Within PBEsol+DMFT, PtNi6Au (space group #123) ((001) biaxial strain, ε = -1.5%) is found to have a largest long-lived d-shell local moment in the paramagnetic state of 0.362 μB, a max. instantaneous d moment of 1.046 μB and a QP mass enhancement of 2.184.